Within DFT-r2SCAN, Yb$_2$LiCl$_5$ [#15] is found to have a nearest-neighbour Li–Cl distance of 2.48 Å and a nearest-neighbour Yb–Cl distance of 2.74 Å.
ReHo$_3$O$_7$ [#20] was studied in DFT-r2SCAN, where its nearest-neighbour Re–O distance equals 1.89 Å and its nearest-neighbour Ho–O distance equals 2.20 Å.
SnCu$_2$La$_2$ [#65] was studied in DFT-r2SCAN, where its shortest Cu–Cu bond length equals 2.58 Å, its nearest-neighbour Cu–Sn distance equals 2.88 Å and its nearest-neighbour La–Cu distance equals 3.05 Å.
Within DFT-r2SCAN, strontium nitride [#12] is found to have a nearest-neighbour Sr–N distance of 2.49 Å.
Within r²SCAN+U, CrBaNa$_2$O$_4$ [#121] is found to have a nearest-neighbour Cr–O distance of 1.78 Å, a nearest-neighbour Na–O distance of 2.26 Å and a nearest-neighbour Ba–O distance of 2.81 Å.
Ba8NiIn2 [C2/m] was studied in DFT-r2SCAN, where its nearest-neighbour Ba–Ni distance equals 3.05 Å and its nearest-neighbour Ba–In distance equals 3.56 Å.
Ga$_2$Pt$_2$Ba [#14] was studied in DFT-r2SCAN, where its nearest-neighbour Pt–Ga distance equals 2.44 Å and its nearest-neighbour Ba–Pt distance equals 3.28 Å.
Within DFT-r2SCAN, Ir$_3$Ru$_2$La$_8$ [#12] is found to have a nearest-neighbour La–Ru distance of 2.67 Å and a nearest-neighbour La–Ir distance of 2.79 Å.
Within DFT-r2SCAN, Cr5Al [Cmmm] is found to have a shortest Cr–Cr bond length of 2.56 Å and a nearest-neighbour Cr–Al distance of 2.59 Å.
RuGd$_6$Cl$_{10}$ [#2] was studied in r²SCAN+rVV10, where its nearest-neighbour Gd–Ru distance equals 2.62 Å and its nearest-neighbour Gd–Cl distance equals 2.69 Å.
Within r²SCAN+rVV10, lead sulphide [#186] is found to have a nearest-neighbour Pb–S distance of 2.85 Å.
CrNi2 [I4/mmm] was studied in DFT-r2SCAN, where its shortest Ni–Ni bond length equals 2.46 Å and its shortest Cr–Cr bond length equals 2.50 Å.
Within DFT-r2SCAN, MoK$_2$I$_4$O$_{14}$ [#15] is found to have a nearest-neighbour Mo–O distance of 1.72 Å, a nearest-neighbour I–O distance of 1.79 Å and a nearest-neighbour K–O distance of 2.74 Å.
Within DFT-r2SCAN, Cs2CaZn2O4 [C2/m] is found to have a nearest-neighbour Zn–O distance of 1.91 Å, a nearest-neighbour Ca–O distance of 2.37 Å and a nearest-neighbour Cs–O distance of 3.13 Å.
Al$_3$Ni$_{12}$Ge [#123] was studied in DFT-r2SCAN, where its nearest-neighbour Ni–Al distance equals 2.49 Å, its nearest-neighbour Ni–Ge distance equals 2.49 Å and its shortest Ni–Ni bond length equals 2.49 Å.
GaSrSi [#194] was studied in DFT-r2SCAN, where its nearest-neighbour Ga–Si distance equals 2.41 Å, its nearest-neighbour Sr–Ga distance equals 3.33 Å and its nearest-neighbour Sr–Si distance equals 3.34 Å.
Y2Rh4GaGe3 [P-4m2] was studied in DFT-r2SCAN, where its nearest-neighbour Rh–Ge distance equals 2.39 Å, its nearest-neighbour Rh–Ga distance equals 2.48 Å and its nearest-neighbour Y–Rh distance equals 3.16 Å.
lithium hexafluorozirconate [#15] was studied in DFT-r2SCAN, where its nearest-neighbour Li–F distance equals 1.84 Å and its nearest-neighbour Zr–F distance equals 2.02 Å.
Ga$_2$Mg$_3$Ba$_2$ [#12] was studied in DFT-r2SCAN, where its nearest-neighbour Mg–Ga distance equals 2.70 Å and its nearest-neighbour Ba–Ga distance equals 3.43 Å.
Ni3Zn2Ga [P4/mmm] was studied in DFT-r2SCAN, where its nearest-neighbour Ni–Ga distance equals 2.47 Å and its nearest-neighbour Ni–Zn distance equals 2.49 Å.
Within DFT-r2SCAN, Au$_2$ZrMg [#123] is found to have a nearest-neighbour Mg–Au distance of 2.84 Å and a nearest-neighbour Zr–Au distance of 2.97 Å.
Within r²SCAN+rVV10, ZrHg$_3$O$_2$F$_6$ [#164] is found to have a nearest-neighbour Zr–F distance of 2.01 Å and a nearest-neighbour Hg–O distance of 2.06 Å.
Within DFT-r2SCAN, PtPd$_2$LaSi [#107] is found to have a nearest-neighbour Pt–Si distance of 2.34 Å, a nearest-neighbour Pd–Si distance of 2.41 Å and a nearest-neighbour La–Pt distance of 3.05 Å.
SnGaSc [#63] was studied in DFT-r2SCAN, where its shortest Ga–Ga bond length equals 2.92 Å and its nearest-neighbour Sc–Sn distance equals 2.93 Å.
CuCoHf$_4$As$_2$ [#6] was studied in DFT-r2SCAN, where its nearest-neighbour Cu–As distance equals 2.42 Å, its nearest-neighbour Co–As distance equals 2.43 Å, its nearest-neighbour Hf–Co distance equals 2.60 Å and its nearest-neighbour Hf–Cu distance equals 2.72 Å.
Ca2Pt4CuGe3 [P-4m2] was studied in DFT-r2SCAN, where its nearest-neighbour Pt–Ge distance equals 2.42 Å, its nearest-neighbour Pt–Cu distance equals 2.52 Å and its nearest-neighbour Ca–Pt distance equals 3.16 Å.
Within r²SCAN+rVV10, In$_2$ScBiS$_6$ [#11] is found to have a nearest-neighbour Sc–S distance of 2.47 Å, a nearest-neighbour In–S distance of 2.56 Å and a nearest-neighbour Bi–S distance of 2.66 Å.
Ti5Rh6Zn [Immm] was studied in DFT-r2SCAN, where its nearest-neighbour Ti–Rh distance equals 2.62 Å and its nearest-neighbour Rh–Zn distance equals 2.68 Å.
P3N3Cl3F3 [Cmc21] was studied in r²SCAN+rVV10, where its nearest-neighbour P–F distance equals 1.54 Å, its nearest-neighbour P–N distance equals 1.58 Å and its nearest-neighbour P–Cl distance equals 1.99 Å.
Ba2Zn2Sn [Cmmm] was studied in DFT-r2SCAN, where its shortest Zn–Zn bond length equals 2.77 Å, its nearest-neighbour Zn–Sn distance equals 3.10 Å and its nearest-neighbour Ba–Zn distance equals 3.41 Å.
PdMoZr$_2$ [#123] was studied in DFT-r2SCAN, where its nearest-neighbour Zr–Mo distance equals 2.88 Å and its nearest-neighbour Zr–Pd distance equals 2.88 Å.
Pa$_2$CrCdO$_8$ [#82] was studied in DFT-r2SCAN, where its nearest-neighbour Cr–O distance equals 1.80 Å, its nearest-neighbour Pa–O distance equals 2.16 Å and its nearest-neighbour Cd–O distance equals 2.20 Å.